According to DFT-LDA, cubic Ca4H7F (P-43m) (remark: doubtful: it includes the strain energy of another functional's geometry) has an energy of mixing ΔE_mix (reference states: CaF2 and CaH2, both in space group Fm-3m) of -1.110 meV per atom.